When CsVF6 (space group R-3) is calculated with HSE06 hybrid DFT, the calculated VBM–CBM gap is 5.18 eV.